methylated amorphous SiO2 as a model for SiOCH, with 2.8 Si–CH3 nm⁻² and 1.4 OH nm⁻², reaction O-H* + WF6 → O-WF5* + HF, 1.45 nm² cell, gas at 10 Pa | transition-state theory on optB88-vdW//r²SCAN+rVV10 (remark: r2SCAN+rVV10 missed its lab check on sticking probabilities; one patch of a glass that a learned potential made; the slab may have a lower form) | activation energy of the reaction from the adsorbed state, from the local Arrhenius slope at 250 °C 0.91 eV | log10 of the rate constant from the adsorbed state in s⁻¹ at 250 °C 2.4 | log kb (base 10, backward reaction, s⁻¹) at 250 °C 3.7 | log10 of the reactive sticking probability at 250 °C -8.3